Computed values

aqueous-phase scission of the germanium–oxygen bond in Ge(OH)3-OGe(OH)3 (a molecular model for GeO2) by H2SO4, 3 further explicit waters, etchant at 1 mol/L, its parts already together, associative path
functional: ωB97M-V/C-PCM//B3LYP-D4
remark: this method missed its lab check; in ωB97M-V/SMD it lies below a neighboring minimum, so is no barrier from that side
ΔG(separated reactants → TS2) at 25 °C (H transfer): 19.9 kJ/mol
Gibbs free energy of TS3 (H transfer) relative to the separated reactants at 25 °C: 22.3 kJ/mol
relative Gibbs energy of TS4 (Ge-O bond breaking, 25 °C, separated reactants set to zero): 19.7 kJ/mol

amorphous indium gallium zinc oxide with an atomic ratio of In:Ga:Zn = 2:1:1, Zn atom (neighbours O at 1.95, 1.99 and 2.07 Å; H at 1.61 Å; nearest metal Zn at 2.79 Å; 1.61 Å from the defect) at interstitial H (charge -1; as H on metal; nearest metals Zn at 1.6 Å, In at 2.1 Å, Ga at 2.7 Å, Zn at 2.8 Å and In at 3.2 Å)
functional: r²SCAN ΔSCF
remark: not checked against measurements; a learned potential made the glass; usually not the lowest form at this charge; without the cell's charged background, about 0.2 eV higher per unit of positive charge
ΔBE(Zn 2p) relative to the Zn mean in the defect-free film: -0.02 eV